Calculated properties

CBrN (space group Pmmn), at 8 GPa by DD-RSH-CAM → calculated band gap 6.47 eV
tetragonal ScHfRhZn (space group P4mm, tetragonal) by DFT (r2SCAN) (remark: doubtful) → density of states within about 0.2 eV of the Fermi level 0.770 states/eV per atom, mean Fermi velocity 3.096 10⁵ m/s
BiGaO3 (space group Cm) by DFT (LDA) (remark: doubtful) → lowest optical phonon at the zone centre (negative if imaginary) 75.60 cm⁻¹
tetragonal ordered Mg2Sn0.5Ge0.5 (space group P4/mmm, tetragonal) by PET-OMAD-S (machine-learned potential) → volume 23.5 Å³/atom